Calculated properties

| formula | symmetry | case | functional | cell volume per atom [A^3/atom] |
|---|---|---|---|---|
| VHfTaS6 | R-3 | R-3 order with 0% unlike pairs | rev-vdW-DF2 | 19 |
| HfNbGaC | P-6m2 | - | AM05 | 15 |